According to DFT (PBEsol), InGaBAlSb4 (Pm) has a lowest optical phonon at the zone centre (negative if imaginary) of 29.17 cm⁻¹.

At the r2SCAN meta-GGA level, V6WO12 (R-3) (on the lattice of In6WO12) (remark: without LO-TO splitting) shows a highest zone-center phonon of 686 cm-1.

At the HSE06 hybrid DFT level, bct silicon (I4/mmm, tetragonal) (uniaxially strained by +1.5% along [001], zero transverse strain) shows a calculated smallest direct gap of 0.746 eV. Experiment gives unstrained Si (diamond, Fd-3m) a smallest direct gap of 3.35 eV (0 K, at zone centre).

According to AM05, WNb (P2_1/m, monoclinic) (using the TaNb cell parameters) has a density of states within about 0.2 eV of the Fermi level of 0.764 states/eV per atom and a mean Fermi velocity of 5.522 10⁵ m/s.

At the DFT (PBEsol) level, TiPt5P (P4/mmm) (+1.5% shear strain between [110] and [001]) (remark: without LO-TO splitting) shows a highest zone-center phonon of 357 cm-1.

At the DFT (PBEsol) level, ZnGeO3 (zinc metagermanate) (Amm2, orthorhombic) shows a volume of 14 Å³/atom.

According to r2SCAN meta-GGA, β-WB (Cmcm) (remark: without LO-TO splitting) has a highest zone-center phonon of 673 cm-1.

According to MACE-MPA-0 (machine-learned potential), Ag2Al2Se2TeS (P1, triclinic) (at a pressure of 2 GPa) has a volume of 25 Å³/atom.

At the r2SCAN meta-GGA level, ordered LiTe0.5S1.5 (Cc, monoclinic) (remark: doubtful: it relaxed to a cell whose proportions differ from the given one's by over 8%) shows a bulk modulus of 15 GPa.

According to HSE06 hybrid DFT, SrHfCu4Al2 (P-6m2, hexagonal) (using the CaHfCu4Al2 cell parameters) has a calculated band gap of 0.0 eV.

At the PET-OMat-S (machine-learned potential) level, 4H-germanium shows a lowest optical phonon at the zone centre (negative if imaginary) of 47.59 cm⁻¹.

According to r2SCAN+SOC, FeRhCoSi (F-43m) has a magnetic moment of 1.4 μB/atom.

At the DFT (PBEsol) level, ZrZnGe2 (P4/nmm, tetragonal) shows a formation energy of -0.5 eV/atom.

According to GFN1-xTB (tight binding), Al4NP3 (P3m1, trigonal) has a lowest optical phonon at the zone centre (negative if imaginary) of 71.36 cm⁻¹.

At the DFT (PBEsol) level, KNaMg2As2 (P4mm, tetragonal) shows an elastic constant C33 of 44.96 GPa, an elastic constant C44 of 9.87 GPa, a Poisson's ratio (Hill average) of 0.276, a longitudinal speed of sound in a polycrystal of 4.277 km/s, a transverse speed of sound in a polycrystal of 2.378 km/s and an elastic Debye temperature of 270.8 K.

At the r2SCAN meta-GGA level, Mg3AsBr3 (Pm, monoclinic) shows a lowest optical phonon at the zone centre (negative if imaginary) of 38.36 cm⁻¹, a mean electronic relative permittivity of 3.570 and a long-wavelength refractive index (mean over directions) of 1.889.

At the r2SCAN meta-GGA level, ZrPtPdZn (Imm2, orthorhombic) (using the ZrPtNiZn cell parameters) shows a lowest optical phonon at the zone centre (negative if imaginary) of 108.8 cm⁻¹.

At the HSE06 hybrid DFT level, 2H-BaNiO3 (P63/mmc) shows a calculated band gap of 3.2 eV.

At the DFT-LDA level, CoAgSn4 (P4/mmm) (on the lattice of CoCuSn4) shows a density of states within about 0.2 eV of the Fermi level of 0.400 states/eV per atom.

According to r2SCAN meta-GGA, Ti2RuSi2 (Immm, orthorhombic) ((001) in-plane biaxial strain of +1.6%, no out-of-plane cell relaxation) has a mean distance to the nearest neighbour of 2.484 Å, a shortest distance from Ru to its first shell of neighbours of 2.378 Å and a longest distance from Ru to its first shell of neighbours of 2.378 Å.

At the PET-OMAD-S (machine-learned potential) level, VPd2Zn (P4/mmm, tetragonal) shows a shear modulus (Hill average) of 74.80 GPa, a Young's modulus (Hill average) of 197.0 GPa, an elastic constant C11 of 291.5 GPa, an elastic constant C12 of 93.95 GPa, an elastic constant C13 of 151.6 GPa and an elastic constant C33 of 233.2 GPa.

According to HSE06+D3, O (P42/mnm) (at 4.5 GPa) (remark: doubtful: two programs disagree under rVV10) has a lowest optical phonon at the zone centre (negative if imaginary) of 62.39 cm⁻¹.

According to MACE-MPA-0 (machine-learned potential), LaIrAsO (P4/nmm, tetragonal) (remark: without LO-TO splitting) has a highest zone-center phonon of 406 cm-1.

According to HSE06 hybrid DFT, thortveitite-type scandium disilicate ((100) in-plane biaxial strain of +3%, no out-of-plane cell relaxation) has a calculated smallest direct gap of 6.121 eV, an energy relative to the unstrained cell of 23.64 meV/atom and a mean in-plane stress, positive in tension of 10.43 GPa.

At the PET-OMAD-S (machine-learned potential) level, Rb2AuCuS2 (C2/m) shows a formation energy of -0.7 eV/atom.

According to rev-vdW-DF2, BaCa2P2 (P-3m1) (-1.5% uniaxial strain along [11-20]) has an energy relative to the unstrained cell of 1.221 meV/atom and a uniaxial stress, positive in tension of -0.829 GPa.

According to DFT-LDA, PbCd3Se2S2 (C2) has a formation energy of -0.5 eV/atom.

At the rVV10 level, BiSbSTeSe (Cm, monoclinic) shows a shear modulus (Hill average) of 18.82 GPa, a Young's modulus (Hill average) of 47.46 GPa, a highest zone-centre vibration of the computed cell of 216.3 cm⁻¹, an energy of mixing from BiSbSTe2 and BiSbSSe2 in the Cm structure of -8.179 meV/atom and a Poisson's ratio (Hill average) of 0.261.

According to HSE06 hybrid DFT, LuNiAs (P63/mmc) (remark: doubtful) has a density of states within about 0.2 eV of the Fermi level of 0.253 states/eV per atom.

At the DFT (PBEsol) level, MgGaAl (I4mm, tetragonal) shows a volume of 18 Å³/atom.

At the r2SCAN meta-GGA level, In2Ga2AlN5 (I-4m2, tetragonal) shows a density of 6.086 g/cm³, a mean distance to the nearest neighbour of 1.985 Å, a lattice constant a of 3.288 Å, a lattice constant c of 23.53 Å and a mean distance from the N site to its 4 nearest neighbours of 2.026 Å.

According to DFT (PBEsol), HgTlInSnI4 (Cm, monoclinic) has a longitudinal speed of sound in a polycrystal of 2.063 km/s, a transverse speed of sound in a polycrystal of 1.075 km/s and an elastic Debye temperature of 108.4 K.